beta-Ga2Se3, Bi-on-Se substitution (site 2 of 3), site fraction 1/30 / HSE06 / theoretical width of the largest electronic gap close to EF: 1.284 eV / theoretical occupied-unoccupied gap: 0.000 eV [lab value: undoped Ga2Se3 (β, Cc): band gap 1.98 eV (300 K, electrical)]
MnNiCu2 in I-4m2, (100) surface, 5.4 Å film / r2SCAN / net spin moment: 1.2 μ_B/atom
WPt5Cu4 in P4/mmm, (110) surface, 5.9 Å film / r2SCAN / surface formation energy: 2.2 J m⁻²
L12 Pt3Fe in No. 221, Sc-on-Pt substitution, 16.7% Sc-doped / r2SCAN (remark: not the ground state) / mean density of states in a window of roughly ±0.4 eV centred on EF: 0.586 states/eV per atom / near-EF spin polarization: -34.97 % / total spin moment per cell: 7.521 μB / largest local spin magnetic moment μ_spin: 3.302 μB
RhZrMg in No. 129, (100) facet, t_film = 13.0 Å / HSE06 / E_vac − EF: 3.9 eV
AlGa2Sc2 in No. 127, neutral Al-site vacancy, 30 atoms per supercell / r2SCAN / mean outward relaxation of the nearest neighbours around the defect: -0.181 Å / maximum host-atom displacement: 0.182 Å
Y5NiAu4 in P4/mmm, (110) surface, 7.5 Å film / r2SCAN+rVV10 / E_vac − EF: 3.4 eV
PdAu3Al in C2/m, (001) surface, 18.4 Å film / BEEF-vdW / E_vac − EF: 4.8 eV
NiIr9Cr2 in No. 123 / r2SCAN (remark: doubtful) / a: 3.796 Å / lattice parameter c: 11.39 Å
Ta2FeS6 in No. 12, two-dimensional structure, 2 layers thick / HSE06 / net spin moment: 0.2 μ_B/atom
GaZnPdIr2FeTi2 in No. 24 / HISS / net spin moment: 0.2 μ_B/atom
InPdCa2 in No. 123, neutral H in an interstitial position, 32 atoms per supercell / r2SCAN+SOC / mean density of states in a window of roughly ±0.4 eV centred on EF: 0.481 states/eV per atom